Calculated properties

According to PBE, W3MoFe8 (P3m1) (+1% biaxial strain in the (10-10) plane) (remark: doubtful) has a magnetic moment of 0.39 μ_B/atom.
At the RPBE level, MgMnO3 (I4/mcm) shows a magnetic moment of 0.00 μ_B/atom.
At the r2SCAN level, Hf2ZrMoO8 (P2) shows a magnetic moment of 0.17 μ_B/atom.
At the PBEsol level, FeCoPdCu (Pmmm) shows a magnetic moment of 1.22 μ_B/atom.
According to PBE, CoZnTe2 (R3m) (+1.5% uniaxial strain along [1-100]) has a magnetic moment of 0.48 μ_B/atom.
According to PBE+U, Na3VP2O8 (C2/c) has a magnetic moment of 0.14 μ_B/atom.
At the PBE level, V2TaNbO8 (Immm) (+1.6% uniaxial strain parallel to [001]) shows a magnetic moment of 0.33 μ_B/atom.
According to r2SCAN, Co3Pt2Cu3 (P4mm) has a magnetic moment of 0.82 μ_B/atom.
At the vdW-DF2 level, a 2D slab of MnBi2Se2Te2 shows a magnetic moment of 0.71 μ_B/atom.
At the PBE+U level, La3Fe5GeO14 (P3) shows a magnetic moment of 0.22 μ_B/atom.
At the optB88-vdW level, CdFeOS (R3m) (-0.5% uniaxial strain parallel to [0001]) shows a magnetic moment of 0.94 μ_B/atom.
At the LDA level, RuNi2Al (Fm-3m) (cell parameters taken from MnNi2Al) shows a magnetic moment of 0.22 μ_B/atom.